First-principles data

r2SCAN+D3(BJ)-ATM predicts that I substituting for Se (next to 1 Nb and 2 Zr) in a sheet of Zr2NbSe6 (1 in 18) (remark: doubtful: the cells may differ in a second way, such as a distortion that only some of them made, so their differences needn't come from the stated change) has a N(E) within ~0.4 eV of EF of 0.428 states/eV per atom.
PBEsol predicts that Pb substituting for In (site 1 of 2) in Sc2In3AlN6 [P2/m] (1 in 6) has a substitution energy of 2.07 eV.
PBEsol predicts that the titanium nitride Ti4N [#221] has an incompressibility of 171 GPa.
PBEsol gives the (110) surface of Ba5Mg [P4/mmm] (9.2 Å film) a N(E) within ~0.2 eV of EF of 1.786 states/eV per atom.
HSE06 predicts that S substituting for O (3-fold site) in Mg3ZnSi2O8 [R-3m] (1 in 16) has a computed largest eigenvalue gap in the neighborhood of the Fermi level of 3.640 eV and a computed E_gap (HOMO-LUMO) of 3.640 eV.
rVV10 predicts that Bi substituting for Te (site 4 of 4) in Ge8SSe3Te4 [Pm] (1 in 8) has a substitution energy of 1.14 eV.
DD-r2SCANH predicts that Pb3O4 [P42/mbc] has a computed largest eigenvalue gap in the neighborhood of the Fermi level of 2.485 eV and a computed E_gap (HOMO-LUMO) of 2.485 eV. As measured, it has a band gap of 2.1 eV (n-type).
MS0 gives Cl(O) in rhombohedral LaCuO3 (1 in every 24 substituted) (remark: doubtful: it includes the strain energy of another functional's geometry) a substitution energy of 2.43 eV.
r²SCAN predicts that N(i)⁰ in intermetallic ZrFe12 [#71] (calculated in a cell of 26 atoms) has a N(E) within ~0.4 eV of EF of 0.509 states/eV per atom, a spin polarization ratio near the Fermi energy of -31.97 %, a total magnetization of the cell of 60.86 μB and a highest spin magnetic moment among all atomic sites of 2.903 μB.
r²SCAN predicts that the (100) surface plane of calcium palladium platinum germanide CaPdPtGe2 [#119] (thickness t = 6.4 Å) has a work function Φ of 3.97 eV.
HSE06 predicts that Fe3Co3Pt2 [Fmmm] (remark: doubtful: it relaxed to a cell whose proportions differ from the given one's by over 8%) has a magnetic moment of 2.07 Bohr magnetons per atom.
PET-OMAD-S (machine-learned potential) predicts that ordered LaSe0.8S0.2 [#139] has an enthalpy of formation of -1.91 eV/atom.
HSE06 gives the (11-20) surface of WTiSiC3 [P3m1] (6.3 Å film) (remark: doubtful) a computed bandgap energy of 0.25 eV.
PET-MAD-S 1.6+D3(BJ) (machine-learned potential) gives a two-dimensional crystal of CaFAt [#129] (layer count 3) a cleaving energy of 0.23 J m⁻².
optB88-vdW predicts that P(As) in Ca4AsS2Cl [#139] (1 in every 4 substituted) has a computed largest eigenvalue gap in the neighborhood of the Fermi level of 1.399 eV and a computed E_gap (HOMO-LUMO) of 1.399 eV.
r²SCAN predicts that Rh substituting for Sc in ScAlO3 perovskite [Pnma] (1 in 8) has a substitution energy of 8.58 eV.
r2SCAN+rVV10 predicts that the (001) surface plane of titanium cobalt germanide TiCo4Ge6 [#121] (thickness t = 12.7 Å) has a work function Φ of 5.10 eV.
GAM predicts that Cu2NiAu3Ag3In6 [R3] (remark: doubtful) has a N(E) within ~0.4 eV of EF of 0.334 states/eV per atom.
HSEsol predicts that a (100)-oriented film of intermetallic CaZn2GaAl (film thickness ca. 10 Å, Miller indices {100} in the underlying tetragonal lattice, Cd substitution at the outermost Al positions) has a work function Φ of 3.94 eV.
PET-MAD-S 1.6 (machine-learned potential) predicts that Ag2CdSnS2Se2 [#1] has a volume per atom of 26.2 Å³/atom.
PBEsol gives As(Si) (next to 1 C) in Si3C [#164] (x_As = 16.7%) a N(E) within ~0.4 eV of EF of 0.181 states/eV per atom.
r2SCAN+D3(BJ) gives MoW3ReS9Te [#8] a N(E) within ~0.4 eV of EF of 0.290 states/eV per atom, a spin polarization ratio near the Fermi energy of 13.51 %, a highest spin magnetic moment among all atomic sites of 0.587 μB and an energy relative to the composition-weighted average of Mo4ReS9Te and W4ReS9Te in their Cm forms of 2.104 meV/atom.
PBEsol gives Hg(Ga) in zirconium gallium antimonide Zr4GaSb [#124] (1 in every 4 substituted) a N(E) within ~0.4 eV of EF of 0.717 states/eV per atom.
HSE06 predicts that a neutral Sr vacancy in SrCa2Ga2 [P4/mbm] (30-atom cell) (remark: doubtful) has a N(E) within ~0.4 eV of EF of 0.509 states/eV per atom.
PET-OMat-S (machine-learned potential) gives the (101) intermetallic Ru2CoAl2 surface [#139] (thickness t = 9.0 Å) a surface energy γ of 2.38 J m⁻².
MS0 gives a two-dimensional crystal of YHBrI [#164] (layer count 3) an electron effective mass m* of 1.36 m_0.
PBEsol+DMFT predicts that the potassium rhodium phosphide KRh2P2 [#139] has a maximum long-time d-shell magnetic moment in the paramagnetic phase of 0.047 μB, a largest instantaneous d-electron local moment of 1.216 μB and a quasiparticle mass enhancement factor m*/mb of 1.050.
PBEsol gives the (010) surface plane of lithium tantalate (LiTaO3) [#63] (thickness t = 11.3 Å) a surface energy γ of 3.14 J m⁻².
MACE-MPA-0 (machine-learned potential) gives intermetallic NiPd7Cu2Ag2 [#1] a volume per atom of 15.0 Å³/atom.
rev-vdW-DF2 gives the (11-20) surface plane of lanthanum zinc silicide LaZnSi [#187] (thickness t = 23.0 Å) (remark: doubtful: it includes the strain energy of another functional's geometry) a surface energy γ of 1.43 J m⁻².
mBEEF gives the niobium silicide Nb2Si [#140] a volume per atom of 16.0 Å³/atom.
PBEsol gives the (100) surface of K3F2Br [Immm] (8.5 Å film) an electron affinity χ of 1.27 eV.